First-principles data

Task: estimate the DFT-PBE result for a thin film exposing the (11-20) face of dicesium oxide (around 8 angstroms thick, outermost cesium swapped out for rubidium).
Answer: E_vac − E_CBM 1.4 eV

Q: What does rev-vdW-DF2 give for a neutral molybdenum monovacancy (V_Mo) in monoclinic MoWO6 [Pm, No. 6] (32-atom host supercell)?
A: The theoretical largest gap near E_F is 0.846 eV and the theoretical HOMO-LUMO energy gap ΔE_HL is 0.665 eV.

Q: What does PET-MAD-S 1.6+D3(BJ) (machine-learned potential) give for a freestanding sheet of monoclinic W2S3Se [P2_1/m, No. 11] (layer number N = 1)?
A: The cleavage energy is 0.5 J/m².

Task: estimate the PBE+D3 result for a freestanding sheet of HgGeBrCl5 (remark: doubtful).
Answer: ionization potential (IP) 7.1 eV

Task: estimate the DFT-r2SCAN result for an aluminum-on-silicon substitution (Al_Si) (site 3 of 3) in trigonal TaSiC2 [P3m1, No. 156] (16.7% Al-doped).
Answer: electronic density of states near the Fermi level (within about 0.4 eV) 0.295 states/eV per atom

Q: What does PW91 give for a neutral In vacancy in InAlSe3 [R3c] (30-atom cell, from the pure elements) (remark: doubtful: it includes the strain energy of another functional's geometry)?
A: The formation energy E_f is 3.6 eV.

Q: What does DFT-r2SCAN give for the (11-20) facet of rhombohedral AlGaNAs [R3m, No. 160] (5.4 Å thick layer)?
A: The theoretical minimum direct energy gap is 0.965 eV.

Task: estimate the DFT-r2SCAN result for Ni substituting for Fe (12-fold site) in Fe2As [P4/nmm] (1 in 16).
Answer: unit-cell parameter a 3.784 Å, lattice constant c 5.809 Å, doped-site bond distance d_avg, averaged over the 12 nearest neighbours 2.572 Å and relative change in mean atomic volume -0.920 %